Computed values

γ-Ga (201) surface
functional: DFT-r2SCAN
surface energy: 0.61 J m⁻²
experiment: Ga (Cmce): mean surface energy 0.77 J/m² (293 K)

Nb5B8O2 (0001) surface (P-3m1, trigonal)
functional: DFT-r2SCAN
surface energy: 0.04 J m⁻²